{"formula": "VNbO4", "sg": "P-421m", "case": "(100) surface, 7.0 Å film", "xc": "LDA", "work function [eV]": 5.46}